First-principles data

Calculations on AmTiSiO5 (Cc) with r2SCAN+U yield an average Bader charge of Am of 2.01 e, an average Bader charge of Ti of 2.21 e, an average Bader charge of Si of 3.31 e and an average Bader charge of O of -1.50 e. With r2SCAN+rVV10, we obtain for monoclinic Na₃BiSc₂Te₆ (C2/m) an average Bader charge of Na of 0.85 e, an average Bader charge of Bi of 0.90 e, an average Bader charge of Sc of 1.72 e and an average Bader charge of Te of -1.15 e. Calculations on tetragonal Rb₃TlI₄ (I4/mmm) with r2SCAN+rVV10 yield an average Bader charge of Rb of 0.82 e, an average Bader charge of Tl of 0.61 e and an average Bader charge of I of -0.77 e. Calculations on cubic Mg₂NbIr (F-43m) with r2SCAN yield an average Bader charge of Mg of 1.54 e, an average Bader charge of Nb of 0.56 e and an average Bader charge of Ir of -3.63 e. Calculations on anti-Ruddlesden-Popper Sr4P2O (I4/mmm) with r2SCAN+rVV10 yield an average Bader charge of Sr of 1.43 e, an average Bader charge of P of -2.10 e and an average Bader charge of O of -1.53 e. Calculations on monoclinic Sb₃AsS₆ (P2₁/m) with r2SCAN+rVV10 yield an average Bader charge of Sb of 1.26 e, an average Bader charge of As of 0.90 e and an average Bader charge of S of -0.78 e. Calculations on tetragonal Sc₂CuAu₂ZnAl₂ (P-4m2) with r2SCAN yield an average Bader charge of Sc of 1.56 e, an average Bader charge of Cu of -0.71 e, an average Bader charge of Au of -2.09 e, an average Bader charge of Zn of -0.56 e and an average Bader charge of Al of 1.16 e. Calculations on triclinic KC₄O₃SF₉ (P-1) with r2SCAN+rVV10 yield an average Bader charge of K of 0.91 e, an average Bader charge of C of 1.43 e, an average Bader charge of O of -1.40 e, an average Bader charge of S of 3.50 e and an average Bader charge of F of -0.66 e. Calculations on orthorhombic MoPt₂Ge₃ (Pmc2₁) with r2SCAN yield an average Bader charge of Mo of 0.57 e, an average Bader charge of Pt of -0.70 e and an average Bader charge of Ge of 0.28 e. Calculations on orthorhombic Ce₄O₄S₃ (Pbam) with r2SCAN yield an average Bader charge of Ce of 2.16 e, an average Bader charge of O of -1.24 e and an average Bader charge of S of -1.22 e. Calculations on cubic Ni₂Zn₃Ge (Fd-3m) with r2SCAN yield an average Bader charge of Ni of -0.35 e, an average Bader charge of Zn of 0.25 e and an average Bader charge of Ge of -0.03 e. Calculations on monoclinic Y₄PtPSe₂ (P2/m) with r2SCAN yield an average Bader charge of Y of 1.80 e, an average Bader charge of Pt of -2.19 e, an average Bader charge of P of -2.01 e and an average Bader charge of Se of -1.50 e. With r2SCAN+rVV10, we obtain for monoclinic La₆IrPt₂Br₃ (C2/m) an average Bader charge of La of 1.48 e, an average Bader charge of Ir of -2.18 e, an average Bader charge of Pt of -2.05 e and an average Bader charge of Br of -0.86 e. Calculations on monoclinic Rb₂NaTlF₆ (C2/m) with r2SCAN yield an average Bader charge of Rb of 0.91 e, an average Bader charge of Na of 0.90 e, an average Bader charge of Tl of 1.90 e and an average Bader charge of F of -0.77 e. Calculations on Sc5SbAs4 (I4/m) with r2SCAN yield an average Bader charge of Sc of 1.66 e, an average Bader charge of Sb of -1.51 e and an average Bader charge of As of -1.69 e. With r2SCAN+rVV10, we obtain for monoclinic ordered Na₀.₅Li₀.₅YTe₂ (P2/m) an average Bader charge of Na of 0.85 e, an average Bader charge of Li of 0.91 e, an average Bader charge of Y of 1.87 e and an average Bader charge of Te of -1.38 e. Calculations on tetragonal Y₂CoAgC (P4/mmm) with r2SCAN yield an average Bader charge of Y of 1.70 e, an average Bader charge of Co of -0.27 e, an average Bader charge of Ag of -1.42 e and an average Bader charge of C of -1.71 e. Calculations on tetragonal Mg₁₂PdIn₃ (P4/mmm) with r2SCAN yield an average Bader charge of Mg of 1.19 e, an average Bader charge of Pd of -4.67 e and an average Bader charge of In of -3.22 e. Calculations on orthorhombic ZrMnAl₂ (Cmcm) with r2SCAN yield an average Bader charge of Zr of 1.32 e, an average Bader charge of Mn of -1.45 e and an average Bader charge of Al of 0.07 e. Calculations on tetragonal Ca₄Ag (I-42d) with r2SCAN yield an average Bader charge of Ca of 0.91 e and an average Bader charge of Ag of -2.89 e. With r2SCAN+rVV10, we obtain for TlYI4 (C2/m) an average Bader charge of Tl of 0.60 e, an average Bader charge of Y of 1.97 e and an average Bader charge of I of -0.64 e. With r2SCAN, we obtain for BaSr2TiO5 (Immm) an average Bader charge of Ba of 1.56 e, an average Bader charge of Sr of 1.55 e, an average Bader charge of Ti of 2.30 e and an average Bader charge of O of -1.39 e. With r2SCAN, we obtain for orthorhombic Ba₂Si₂O₅(OH)₂·H₂O (Fdd2) an average Bader charge of Ba of 1.66 e, an average Bader charge of H of 0.64 e, an average Bader charge of Si of 3.31 e and an average Bader charge of O of -1.56 e. With r2SCAN+U, we obtain for trigonal MgPaPuO₆ (P-31c) an average Bader charge of Mg of 1.76 e, an average Bader charge of Pa of 3.03 e, an average Bader charge of Pu of 2.62 e and an average Bader charge of O of -1.24 e. Calculations on orthorhombic Hf₃GeP₂ (Immm) with r2SCAN yield an average Bader charge of Hf of 1.75 e, an average Bader charge of Ge of -1.63 e and an average Bader charge of P of -1.80 e. With r2SCAN, we obtain for ThPa3O8 (R-3m) an average Bader charge of Th of 2.74 e, an average Bader charge of Pa of 2.70 e and an average Bader charge of O of -1.36 e. With r2SCAN, we obtain for monoclinic Au₈ZnSn₂ (C2/m) an average Bader charge of Au of -0.29 e, an average Bader charge of Zn of 0.69 e and an average Bader charge of Sn of 0.83 e. Calculations on monoclinic Ca₃Au₂Zn₄ (C2/m) with r2SCAN yield an average Bader charge of Ca of 1.41 e, an average Bader charge of Au of -1.38 e and an average Bader charge of Zn of -0.37 e. With r2SCAN, we obtain for cubic ScIr₇ (Fm-3m) an average Bader charge of Sc of 1.63 e and an average Bader charge of Ir of -0.23 e. With r2SCAN, we obtain for Ba2AgZn6Al (C2/m) an average Bader charge of Ba of 1.21 e, an average Bader charge of Ag of -0.68 e, an average Bader charge of Zn of -0.41 e and an average Bader charge of Al of 0.72 e. With r2SCAN+U, we obtain for orthorhombic YMnFeO₅ (Pbam) an average Bader charge of Y of 2.28 e, an average Bader charge of Mn of 2.01 e, an average Bader charge of Fe of 1.89 e and an average Bader charge of O of -1.24 e. With r2SCAN, we obtain for V5Mo5Si6 (Amm2) an average Bader charge of V of 0.87 e, an average Bader charge of Mo of 0.29 e and an average Bader charge of Si of -0.97 e.